First-principles data

| crystal | symmetry | system | theory | remark | result |
|---|---|---|---|---|---|
| NbV2Ga2 | C2/m | neutral Nb vacancy, 30-atom cell, chemical potentials of the pure elements | r²SCAN+D3(BJ) | - | formation energy 2.50 eV |
| HfZr2Ti3N6 | P2/m | B replacing N (next to 4 Ti and 2 Zr), 1 of 12 replaced | GGA-PBEsol | - | substitution energy E_sub 2.31 eV |
| Y2Cu2O2SeS | Imma | - | GGA-PBEsol | - | longitudinal sound speed in the polycrystalline material 5.004 km s⁻¹; polycrystalline transverse sound velocity 2.631 km s⁻¹; Debye characteristic temperature from elastic data 353.3 K |
| AgAl3In2Se8 | P-4 | - | GGA-PBEsol | - | hole effective mass (harmonic mean over directions) 0.893 m_0; Hill-averaged shear modulus G_H 17.06 GPa; Hill-averaged Young's modulus 43.74 GPa; highest Γ-point phonon frequency of the simulation cell 386.7 cm-1; ΔH_mix relative to AgIn5Se8 (P-42m) and AgAl5Se8 (P-42m) -1.829 meV atom⁻¹; isotropic Poisson ratio (VRH) 0.282 |
| ordered Mg0.375Cd0.25Zn0.375O | P3m1 | neutral Zn antisite on the Mg site (site 3 of 3), 48-atom cell, chemical potentials of the pure elements | r²SCAN | - | formation energy 2.43 eV |
| CaAl3Ge | P1 | neutral Al vacancy (site 2 of 3), 25-atom cell, chemical potentials of the pure elements | r²SCAN | doubtful: it includes the strain energy of another functional's geometry | formation energy 0.44 eV |
| ordered Ba0.5Ca0.5CuSi | P-3m1 | - | AM05 | - | average volume per atom 21.8 Å^3/atom |
| USi2 | I41/amd | (100) surface, 3.8 Å film | r²SCAN+SOC | - | calculated electronic band gap 0.00 eV |